We ran PBEsol on a (10-11) slab of La4ZnAl2 (space group R-3m, no. 166) (film 13.4 angstroms in thickness) and found that its electron work function is 3.06 eV.